Calculated properties

According to r²SCAN, an In atom (bonded to 6 O; 2.64 Å from the defect) at interstitial H (charge -1; as a hydroxyl; nearest metals Ga at 2.4 Å, Ga at 2.4 Å, In at 2.6 Å, In at 2.7 Å and In at 2.9 Å) in melt-quenched amorphous InGaZnO4 (quench rate 3 K/ps) (remark: not checked against measurements; a learned potential made the glass; metals trap two of the electrons, and in HSE06 such forms are almost never as stable as charge +1; without the cell's charged background, about 0.2 eV higher per unit of positive charge; with the core hole its sign may differ) has an In 1s BE shift (initial state only) vs. mean In BE of the defect-free film of -0.29 eV and a defect-induced initial-state shift in the In 1s binding energy of the same atom of 0.20 eV.